| Formula | System | Method | Remark | Isotropic component of the aluminum-27 hyperfine interaction [MHz] | b(²⁷Al) = (A$_{∥}$ − A$_{iso}$)/2 [MHz] |
|---|---|---|---|---|---|
| α-alumina | Y-for-Al substitution paired with an Al vacancy, charge 0, spin 1/2, about C1 symmetry, nucleus: Al with 6 O at 1.86 to 1.94 Å, 1.89 Å from the atom with the most spin | PBEsol on HSE06 geometries | a lower, rearranged state exists; the isotropic part lacks core polarization | -15.1 | 0.75 |
| AlN (aluminum nitride) | Pt-for-Al substitution, charge -1, spin 1, about Cs symmetry, nucleus: Al with 4 N at 1.85 to 1.90 Å, 3.1 Å from the atom with the most spin, mean of 2 alike | PBEsol on HSE06 geometries | the isotropic part lacks core polarization | -2.94 | -0.38 |